Relaxed structures from a DFT study of interstitial C near the interface of nitrided SiO2 on 4H-SiC(11-20)

They can include metastable forms and reference structures, such as a clean host or a free molecule. Learned potentials proposed many of the starting structures, and made any amorphous part.

A periodic cell (C69H4N12O60Si107), relaxed in r2SCAN:
252
Lattice="10.6618 0 0 0 10.0772 0 0.2082 1.0451 27.3764" pbc="T T T"
Si 4.636 5.534 0.521
Si 2.614 0.184 0.598
C 2.703 2.187 0.604
Si 0.876 2.863 0.609
Si 9.771 5.411 0.62
Si 8.015 0.475 0.73
N 0.633 4.616 0.707
N 4.686 7.251 0.748
Si 0.866 7.881 0.737
Si 6.275 7.928 0.687
C 6.329 9.768 0.7
Si 6.218 2.907 0.829
N 0.971 9.64 0.836
N 7.825 2.218 0.929
N 6.136 4.681 0.937
N 9.939 7.161 0.867
C 3.292 5.091 1.621
Si 1.575 5.31 1.986
C 0.016 2.133 2.139
C 8.877 4.695 2.133
Si 3.641 7.694 2.14
C 3.607 9.642 2.133
Si 0.059 0.247 2.179
Si 5.377 0.252 2.214
Si 8.889 2.807 2.197
Si 7.132 5.32 2.229
C 1.802 7.185 2.169
C 7.193 7.206 2.158
Si 8.962 7.819 2.185
C 8.95 9.722 2.155
C 5.345 2.13 2.289
Si 3.529 2.567 2.334
C 3.781 4.323 2.63
Si 8.074 0.247 3.745
Si 0.911 2.731 3.723
C 0.946 4.63 3.666
Si 9.813 5.279 3.718
C 4.534 7.123 3.728
C 9.82 7.177 3.746
Si 0.939 7.782 3.74
Si 6.302 7.798 3.737
C 0.915 9.658 3.742
C 6.289 9.684 3.742
Si 2.7 10.218 3.746
C 2.644 1.995 3.828
C 8.074 2.144 3.773
Si 6.292 2.754 3.8
C 6.409 4.645 3.837
Si 4.676 5.234 3.899
Si 1.855 5.257 5.234
Si 0.066 0.228 5.289
Si 5.399 0.22 5.286
C 0.054 2.123 5.286
C 5.388 2.117 5.313
Si 3.602 2.716 5.308
Si 8.954 2.752 5.309
C 3.631 4.614 5.335
C 8.995 4.641 5.299
Si 7.239 5.277 5.342
C 1.85 7.152 5.263
C 7.188 7.171 5.287
Si 3.636 7.755 5.274
Si 8.959 7.794 5.292
C 3.629 9.636 5.279
C 8.951 9.681 5.285
C 2.731 2.107 6.85
C 8.06 2.126 6.843
Si 0.959 2.742 6.821
Si 6.285 2.748 6.844
C 0.981 4.632 6.804
Si 9.874 5.268 6.827
C 4.519 7.148 6.827
C 9.855 7.162 6.823
Si 0.969 7.779 6.813
Si 6.294 7.786 6.823
C 0.96 9.668 6.827
C 6.288 9.674 6.824
Si 2.736 10.289 6.824
Si 8.065 10.309 6.827
C 6.303 4.636 6.851
Si 4.52 5.256 6.862
C 1.858 7.158 8.35
C 0.069 2.12 8.364
C 5.396 2.123 8.373
Si 3.621 2.741 8.385
Si 8.956 2.747 8.377
C 3.63 4.629 8.387
C 8.967 4.636 8.365
Si 1.857 5.262 8.353
Si 7.19 5.269 8.378
C 7.19 7.162 8.355
Si 3.633 7.782 8.366
Si 8.966 7.786 8.359
C 3.626 9.67 8.368
C 8.96 9.675 8.364
Si 0.075 10.303 8.373
Si 5.402 10.306 8.36
C 2.729 2.12 9.928
C 8.062 2.124 9.919
Si 0.951 2.741 9.908
Si 6.285 2.751 9.903
C 0.961 4.631 9.894
C 6.296 4.64 9.912
Si 4.521 5.268 9.913
Si 9.847 5.263 9.905
C 4.529 7.165 9.908
C 9.859 7.159 9.893
Si 0.975 7.781 9.89
Si 6.306 7.789 9.891
C 0.964 9.671 9.925
C 6.296 9.676 9.887
Si 2.74 10.302 9.916
Si 8.074 10.307 9.905
C 5.4 2.137 11.433
C 10.722 2.118 11.445
C 3.639 4.646 11.446
Si 1.854 5.256 11.429
Si 7.172 5.276 11.447
C 1.869 7.163 11.415
C 7.197 7.172 11.422
Si 8.984 7.789 11.428
C 8.958 9.681 11.446
Si 5.416 10.312 11.418
Si 8.938 2.736 11.469
Si 3.611 2.753 11.467
C 8.945 4.63 11.451
Si 3.65 7.788 11.452
C 3.629 9.684 11.462
Si 10.735 10.298 11.477
C 2.683 2.135 13.046
C 8.036 2.117 13.047
Si 0.908 2.713 13.014
Si 6.268 2.762 12.989
C 0.95 4.617 12.977
C 6.285 4.652 13.024
Si 4.5 5.281 13.005
Si 9.863 5.274 12.961
C 4.572 7.163 13.021
C 9.907 7.162 12.96
Si 1.014 7.779 12.973
Si 6.338 7.789 12.98
C 6.31 9.684 12.956
Si 2.722 10.328 13.009
Si 8.087 10.29 13.014
C 0.968 9.668 13.079
N 2.032 7.098 14.24
N 10.592 1.998 14.328
N 5.239 2.135 14.265
N 3.509 4.618 14.319
N 7.342 7.131 14.28
N 9.027 9.572 14.35
Si 1.899 5.363 14.412
Si 8.955 7.811 14.438
Si 5.361 10.448 14.372
Si 9.009 2.758 14.542
Si 3.657 2.866 14.476
C 9.015 4.661 14.547
Si 7.259 5.372 14.47
Si 3.606 7.815 14.485
C 3.665 9.679 14.485
Si 10.615 10.322 14.563
H 3.157 10.035 15.392
O 6.361 10.104 15.581
O 0.934 5.148 15.73
O 9.664 7.106 15.749
H 8.431 2.265 15.812
O 6.477 4.924 15.813
Si 9.994 5.495 15.915
O 4.194 7.321 15.917
O 3.152 2.518 16.003
O 0.455 9.893 16.08
O 4.163 4.685 17.125
Si 5.747 5.047 17.23
Si 6.409 10.02 17.162
Si 3.335 3.328 17.414
O 9.542 5.049 17.403
Si 4.653 7.594 17.441
O 5.164 9.113 17.639
O 7.807 9.371 17.573
Si 0.547 9.976 17.712
O 6.402 1.419 17.766
O 5.854 6.561 17.772
O 0.411 1.45 18.118
O 1.898 3.596 18.073
O 6.409 3.998 18.257
O 1.97 9.431 18.251
O 4.213 2.511 18.515
O 3.442 7.335 18.478
O 10.098 9.157 18.578
Si 5.822 2.565 18.715
Si 0.947 2.675 19.006
Si 9.866 5.021 18.984
Si 8.541 9.297 19.002
O 0.423 6.045 19.316
Si 2.745 8.511 19.34
O 10.314 3.536 19.439
O 7.889 8.027 19.752
O 8.603 5.489 19.894
O 8.268 10.591 19.95
O 3.931 9.337 20.057
O 6.296 2.322 20.223
O 1.819 2.188 20.271
O 1.773 7.916 20.494
Si 0.645 6.795 20.739
Si 8.413 6.872 20.739
Si 7.201 1.204 20.964
O 9.877 7.403 21.224
Si 4.547 9.807 21.469
O 6.139 10.145 21.457
Si 2.349 1.864 21.746
O 3.749 1.079 21.828
O 1.023 5.726 21.902
O 7.405 6.659 21.974
O 8.04 1.971 22.121
O 1.167 1 22.454
O 4.254 8.627 22.532
O 2.646 3.191 22.633
O 9.666 4.124 22.615
O 6.969 4.244 22.871
Si 8.296 3.308 23.01
Si 10.824 5.155 23.157
Si 6.772 5.82 23.22
O 5.243 6.342 23.491
Si 4.881 7.909 23.829
O 10.14 6.347 23.974
Si 0.988 10.873 24.048
O 6.314 8.578 24.093
Si 2.303 3.405 24.202
O 1.186 4.554 24.245
O 10.097 10.787 24.412
O 1.855 9.604 24.504
O 8.539 2.856 24.555
O 7.605 6.024 24.595
O 1.629 2.071 24.811
O 8.852 8.3 24.887
Si 9.007 6.699 25.041
O 7.537 10.584 24.986
O 3.578 3.735 25.119
O 3.94 8.229 25.12
Si 8.864 1.403 25.179
Si 7.425 8.993 25.156
Si 2.799 9.202 25.751
O 9.308 6.195 26.544
Si 4.046 4.059 26.629
O 4.25 5.703 26.634
O 7.047 8.464 26.632
O 3.344 10.523 26.592
O 9.146 1.394 26.765
H 0.398 3.472 26.758
O 1.832 8.396 26.771
O 5.577 3.502 26.873
H 5.98 1.074 27.195

A periodic cell (C69H4N12O60Si107), relaxed in r2SCAN:
252
Lattice="10.6618 0 0 0 10.0772 0 0.2082 1.0451 27.3764" pbc="T T T"
Si 4.635 5.534 0.521
Si 2.614 0.184 0.598
C 2.703 2.187 0.604
Si 0.876 2.862 0.609
Si 9.771 5.411 0.62
Si 8.015 0.475 0.73
N 0.633 4.616 0.707
N 4.686 7.251 0.748
Si 0.866 7.881 0.737
Si 6.275 7.927 0.687
C 6.329 9.768 0.7
Si 6.218 2.907 0.829
N 0.971 9.64 0.836
N 7.825 2.218 0.929
N 6.136 4.681 0.938
N 9.939 7.161 0.867
C 3.292 5.091 1.621
Si 1.575 5.31 1.986
C 0.015 2.133 2.139
C 8.877 4.694 2.133
Si 3.641 7.694 2.14
C 3.607 9.642 2.133
Si 0.059 0.247 2.179
Si 5.377 0.252 2.214
Si 8.889 2.807 2.197
Si 7.132 5.32 2.229
C 1.802 7.185 2.169
C 7.193 7.206 2.158
Si 8.961 7.819 2.185
C 8.95 9.722 2.155
C 5.345 2.13 2.289
Si 3.529 2.566 2.334
C 3.781 4.323 2.63
Si 8.073 0.247 3.745
Si 0.911 2.731 3.723
C 0.946 4.63 3.666
Si 9.813 5.279 3.718
C 4.534 7.123 3.728
C 9.82 7.177 3.746
Si 0.939 7.782 3.74
Si 6.302 7.798 3.737
C 0.915 9.658 3.742
C 6.289 9.684 3.742
Si 2.699 10.218 3.746
C 2.644 1.995 3.828
C 8.073 2.144 3.773
Si 6.292 2.754 3.8
C 6.409 4.644 3.837
Si 4.676 5.234 3.899
Si 1.855 5.257 5.234
Si 0.066 0.228 5.289
Si 5.399 0.22 5.286
C 0.054 2.123 5.286
C 5.388 2.117 5.313
Si 3.602 2.716 5.308
Si 8.953 2.752 5.309
C 3.631 4.614 5.335
C 8.995 4.641 5.299
Si 7.239 5.277 5.342
C 1.85 7.152 5.263
C 7.188 7.171 5.287
Si 3.636 7.754 5.274
Si 8.959 7.794 5.292
C 3.629 9.636 5.279
C 8.951 9.681 5.285
C 2.731 2.107 6.85
C 8.06 2.125 6.843
Si 0.959 2.742 6.821
Si 6.285 2.748 6.844
C 0.981 4.632 6.804
Si 9.874 5.268 6.827
C 4.519 7.148 6.827
C 9.855 7.162 6.823
Si 0.969 7.779 6.813
Si 6.294 7.786 6.823
C 0.96 9.668 6.827
C 6.288 9.673 6.824
Si 2.736 10.289 6.824
Si 8.065 10.308 6.827
C 6.303 4.636 6.851
Si 4.519 5.256 6.862
C 1.858 7.158 8.35
C 0.069 2.12 8.364
C 5.396 2.123 8.373
Si 3.621 2.74 8.385
Si 8.956 2.747 8.377
C 3.63 4.629 8.387
C 8.967 4.636 8.365
Si 1.857 5.262 8.353
Si 7.19 5.269 8.378
C 7.19 7.162 8.355
Si 3.633 7.782 8.366
Si 8.966 7.785 8.359
C 3.626 9.67 8.368
C 8.96 9.675 8.364
Si 0.075 10.303 8.373
Si 5.402 10.306 8.36
C 2.728 2.12 9.928
C 8.061 2.124 9.919
Si 0.95 2.741 9.908
Si 6.285 2.751 9.903
C 0.961 4.631 9.894
C 6.296 4.639 9.912
Si 4.521 5.268 9.913
Si 9.847 5.263 9.905
C 4.529 7.164 9.908
C 9.859 7.159 9.893
Si 0.975 7.781 9.89
Si 6.306 7.789 9.891
C 0.964 9.671 9.925
C 6.296 9.676 9.887
Si 2.74 10.301 9.916
Si 8.074 10.307 9.905
C 5.4 2.137 11.433
C 10.722 2.118 11.445
C 3.639 4.645 11.446
Si 1.854 5.256 11.429
Si 7.172 5.276 11.447
C 1.869 7.163 11.415
C 7.197 7.172 11.422
Si 8.984 7.789 11.428
C 8.958 9.681 11.446
Si 5.416 10.312 11.418
Si 8.938 2.736 11.469
Si 3.61 2.753 11.467
C 8.945 4.63 11.451
Si 3.649 7.788 11.452
C 3.629 9.684 11.462
Si 10.735 10.298 11.477
C 2.683 2.135 13.046
C 8.036 2.117 13.047
Si 0.908 2.713 13.014
Si 6.268 2.762 12.989
C 0.95 4.616 12.977
C 6.285 4.652 13.024
Si 4.5 5.281 13.005
Si 9.863 5.274 12.961
C 4.572 7.163 13.021
C 9.907 7.162 12.96
Si 1.014 7.779 12.973
Si 6.337 7.789 12.98
C 6.31 9.683 12.956
Si 2.721 10.328 13.009
Si 8.086 10.29 13.014
C 0.968 9.667 13.079
N 2.032 7.098 14.24
N 10.592 1.998 14.328
N 5.239 2.135 14.265
N 3.509 4.618 14.319
N 7.342 7.131 14.28
N 9.026 9.572 14.35
Si 1.899 5.363 14.412
Si 8.955 7.81 14.438
Si 5.361 10.448 14.372
Si 9.009 2.758 14.542
Si 3.657 2.866 14.476
C 9.015 4.661 14.547
Si 7.259 5.372 14.47
Si 3.606 7.815 14.485
C 3.665 9.679 14.485
Si 10.614 10.322 14.563
H 3.157 10.035 15.392
O 6.361 10.103 15.581
O 0.934 5.147 15.73
O 9.663 7.106 15.749
H 8.431 2.265 15.812
O 6.477 4.924 15.813
Si 9.994 5.494 15.915
O 4.194 7.321 15.917
O 3.152 2.518 16.003
O 0.455 9.893 16.08
O 4.163 4.685 17.125
Si 5.747 5.047 17.23
Si 6.408 10.02 17.162
Si 3.335 3.328 17.414
O 9.542 5.049 17.403
Si 4.653 7.594 17.441
O 5.164 9.113 17.639
O 7.807 9.372 17.573
Si 0.547 9.977 17.712
O 6.402 1.419 17.765
O 5.854 6.561 17.772
O 0.411 1.45 18.117
O 1.898 3.596 18.073
O 6.409 3.998 18.257
O 1.97 9.431 18.251
O 4.213 2.511 18.515
O 3.442 7.335 18.478
O 10.098 9.157 18.579
Si 5.822 2.565 18.715
Si 0.947 2.675 19.006
Si 9.866 5.021 18.984
Si 8.541 9.297 19.002
O 0.423 6.045 19.316
Si 2.745 8.511 19.34
O 10.314 3.536 19.439
O 7.889 8.027 19.752
O 8.603 5.489 19.894
O 8.268 10.591 19.95
O 3.931 9.337 20.057
O 6.296 2.322 20.223
O 1.819 2.188 20.271
O 1.773 7.916 20.494
Si 0.645 6.795 20.739
Si 8.413 6.872 20.739
Si 7.201 1.204 20.964
O 9.877 7.403 21.224
Si 4.547 9.807 21.469
O 6.139 10.145 21.457
Si 2.349 1.865 21.746
O 3.749 1.079 21.828
O 1.023 5.726 21.902
O 7.405 6.66 21.974
O 8.04 1.971 22.121
O 1.167 1 22.454
O 4.253 8.628 22.532
O 2.645 3.191 22.633
O 9.666 4.124 22.615
O 6.969 4.244 22.871
Si 8.296 3.308 23.01
Si 10.824 5.155 23.157
Si 6.772 5.82 23.22
O 5.242 6.342 23.491
Si 4.881 7.909 23.829
O 10.14 6.347 23.974
Si 0.988 10.873 24.048
O 6.314 8.578 24.093
Si 2.303 3.405 24.202
O 1.186 4.554 24.245
O 10.096 10.787 24.412
O 1.854 9.604 24.504
O 8.539 2.856 24.555
O 7.605 6.024 24.595
O 1.629 2.071 24.811
O 8.852 8.3 24.886
Si 9.007 6.699 25.041
O 7.536 10.584 24.986
O 3.577 3.735 25.119
O 3.939 8.229 25.12
Si 8.863 1.403 25.179
Si 7.425 8.993 25.156
Si 2.798 9.202 25.751
O 9.307 6.195 26.544
Si 4.046 4.059 26.629
O 4.25 5.703 26.634
O 7.047 8.464 26.632
O 3.344 10.522 26.592
O 9.146 1.394 26.765
H 0.398 3.472 26.758
O 1.832 8.395 26.771
O 5.577 3.502 26.873
H 5.979 1.074 27.195

A periodic cell (C69H4N12O60Si107), relaxed in r2SCAN:
252
Lattice="10.6618 0 0 0 10.0772 0 0.2082 1.0451 27.3764" pbc="T T T"
C 2.729 2.125 0.533
Si 2.626 0.167 0.572
Si 0.941 2.868 0.595
Si 9.939 5.38 0.602
Si 8.01 0.368 0.731
N 0.834 4.636 0.737
Si 6.187 7.77 0.712
Si 0.901 7.853 0.746
C 6.304 9.63 0.694
N 0.991 9.612 0.824
N 7.836 2.124 0.928
Si 6.219 2.716 0.905
Si 4.443 5.311 0.851
N 4.589 7.038 0.918
N 9.979 7.132 0.859
N 5.982 4.5 1.47
C 9.028 4.643 2.046
C 0.056 2.122 2.111
C 3.324 4.626 2.121
Si 1.666 5.274 2.137
C 3.584 9.646 2.112
C 8.97 9.675 2.145
Si 0.076 0.237 2.16
Si 5.36 0.177 2.202
Si 3.551 2.725 2.203
Si 8.927 2.747 2.181
C 1.815 7.155 2.199
C 7.205 7.159 2.163
Si 3.586 7.77 2.205
Si 8.983 7.795 2.172
C 5.304 2.003 2.271
Si 7.379 5.329 2.294
C 5.579 4.494 3.07
Si 4.161 5.338 3.647
Si 2.708 0.224 3.71
Si 8.085 0.206 3.733
C 2.678 2.119 3.728
C 8.106 2.07 3.742
Si 0.907 2.752 3.719
C 0.899 4.645 3.74
Si 9.816 5.276 3.744
C 9.811 7.178 3.748
C 6.284 9.645 3.734
C 0.929 9.688 3.735
Si 6.301 2.76 3.753
C 6.839 4.558 3.821
C 4.444 7.199 3.764
Si 0.932 7.798 3.751
Si 6.269 7.755 3.759
Si 0.059 0.243 5.284
Si 5.397 0.253 5.265
C 0.057 2.133 5.278
C 5.39 2.162 5.279
Si 3.606 2.767 5.256
Si 8.942 2.753 5.285
C 9.007 4.648 5.329
C 3.57 4.659 5.276
Si 1.792 5.282 5.29
C 1.818 7.181 5.287
C 7.171 7.186 5.308
Si 3.592 7.825 5.299
Si 8.945 7.8 5.299
C 3.608 9.708 5.265
C 8.951 9.676 5.289
Si 7.256 5.304 5.373
Si 2.724 0.26 6.816
C 8.05 2.144 6.83
C 2.727 2.151 6.815
Si 0.948 2.763 6.818
Si 6.276 2.777 6.819
C 0.959 4.651 6.844
C 6.276 4.666 6.841
Si 4.499 5.3 6.804
Si 9.863 5.282 6.849
C 4.496 7.194 6.823
C 9.837 7.177 6.834
Si 0.944 7.809 6.829
Si 6.275 7.82 6.826
C 0.95 9.697 6.829
C 6.273 9.706 6.815
Si 8.054 10.327 6.82
C 10.718 2.144 8.36
C 5.386 2.153 8.355
Si 3.612 2.775 8.36
Si 8.939 2.768 8.368
C 3.62 4.664 8.354
C 8.941 4.657 8.372
Si 1.846 5.289 8.366
Si 7.164 5.295 8.375
C 1.841 7.185 8.357
C 7.169 7.189 8.358
Si 3.615 7.814 8.366
Si 8.946 7.808 8.363
C 3.612 9.704 8.36
C 8.945 9.697 8.362
Si 5.389 10.338 8.351
Si 10.721 10.328 8.372
C 2.717 2.15 9.91
C 8.047 2.147 9.913
Si 0.937 2.766 9.903
Si 6.27 2.775 9.892
C 0.945 4.655 9.9
C 6.277 4.664 9.908
Si 4.505 5.294 9.895
Si 9.828 5.285 9.907
C 4.512 7.192 9.905
C 9.841 7.182 9.895
Si 0.958 7.806 9.894
Si 6.288 7.815 9.892
C 0.95 9.696 9.923
C 6.28 9.702 9.883
Si 2.726 10.33 9.908
Si 8.058 10.33 9.902
C 10.708 2.141 11.442
C 5.385 2.16 11.425
C 3.623 4.67 11.434
Si 1.837 5.279 11.431
Si 7.155 5.298 11.443
C 1.852 7.186 11.418
C 7.181 7.195 11.421
Si 3.633 7.812 11.449
Si 8.968 7.811 11.429
C 8.943 9.703 11.444
Si 5.401 10.336 11.414
Si 3.596 2.778 11.454
Si 8.923 2.758 11.464
C 8.928 4.652 11.452
C 3.613 9.709 11.456
Si 10.72 10.32 11.476
C 8.022 2.137 13.043
C 2.669 2.156 13.038
Si 0.894 2.733 13.011
Si 6.254 2.783 12.982
C 0.934 4.637 12.978
C 6.269 4.672 13.02
Si 4.484 5.302 12.997
Si 9.848 5.294 12.961
C 4.556 7.184 13.017
C 9.891 7.182 12.962
Si 0.998 7.8 12.975
Si 6.322 7.809 12.979
C 6.295 9.704 12.953
Si 2.708 10.348 13.005
Si 8.072 10.31 13.012
C 0.953 9.688 13.078
N 2.016 7.117 14.242
N 10.578 2.016 14.326
N 5.226 2.154 14.259
N 3.495 4.637 14.313
N 7.325 7.149 14.281
Si 1.884 5.382 14.412
Si 8.938 7.828 14.441
N 9.012 9.59 14.351
Si 5.347 10.467 14.37
Si 8.994 2.776 14.538
Si 3.644 2.885 14.467
C 9 4.679 14.546
Si 7.244 5.389 14.467
Si 3.592 7.832 14.481
C 3.651 9.698 14.483
Si 10.601 10.34 14.562
H 3.14 10.054 15.388
O 6.346 10.122 15.582
O 0.921 5.164 15.732
H 8.416 2.282 15.808
O 6.467 4.932 15.812
O 9.645 7.119 15.753
Si 9.98 5.507 15.914
O 4.186 7.328 15.908
O 3.141 2.53 15.994
O 0.444 9.905 16.08
O 4.157 4.686 17.128
Si 5.741 5.05 17.231
Si 6.397 10.018 17.162
Si 3.334 3.326 17.411
O 9.532 5.049 17.402
Si 4.642 7.597 17.432
O 5.144 9.12 17.633
O 7.782 9.339 17.575
Si 0.535 9.973 17.711
O 6.416 1.413 17.777
O 5.845 6.566 17.77
O 0.4 1.443 18.13
O 1.9 3.585 18.081
O 6.405 3.999 18.256
O 1.956 9.426 18.257
O 4.218 2.502 18.504
O 3.431 7.331 18.467
O 10.084 9.146 18.568
Si 5.826 2.563 18.715
Si 0.949 2.665 19.014
Si 9.867 5.016 18.98
Si 8.528 9.278 18.999
O 0.423 6.046 19.301
Si 2.74 8.503 19.337
O 10.321 3.535 19.445
O 7.887 8.014 19.773
O 8.611 5.479 19.903
O 8.258 10.579 19.939
O 3.929 9.322 20.057
O 6.296 2.32 20.226
O 1.822 2.17 20.278
O 1.779 7.902 20.497
Si 0.65 6.78 20.73
Si 8.424 6.859 20.753
Si 7.198 1.191 20.958
O 9.89 7.394 21.225
Si 4.549 9.776 21.471
O 6.136 10.134 21.453
Si 2.353 1.845 21.753
O 3.739 1.037 21.851
O 1.023 5.689 21.877
O 7.439 6.628 22.005
O 8.049 1.941 22.119
O 1.164 1.001 22.472
O 4.283 8.576 22.522
O 2.668 3.176 22.63
O 9.687 4.079 22.656
O 6.995 4.209 22.899
Si 8.312 3.26 23.03
Si 0.181 5.135 23.15
Si 6.812 5.784 23.25
O 5.277 6.294 23.521
Si 4.91 7.867 23.826
O 10.162 6.351 23.942
O 6.354 8.528 24.067
Si 1.012 10.864 24.068
Si 2.335 3.404 24.197
O 1.219 4.556 24.239
O 10.122 10.743 24.436
O 1.888 9.595 24.509
O 8.531 2.774 24.568
O 7.656 5.977 24.628
O 1.663 2.07 24.82
O 8.86 8.252 25.006
O 3.627 3.767 25.09
Si 9.065 6.653 25.062
O 3.968 8.194 25.114
O 7.538 10.5 25.054
Si 8.869 1.327 25.198
Si 7.402 8.908 25.206
Si 2.827 9.164 25.75
O 9.458 6.116 26.535
Si 4.075 4.007 26.622
O 6.896 8.312 26.627
O 3.39 10.473 26.595
O 9.163 1.321 26.781
H 0.403 3.558 26.751
O 4.23 5.64 26.828
O 1.862 8.366 26.776
O 5.644 3.533 26.859
H 5.963 11.027 27.187
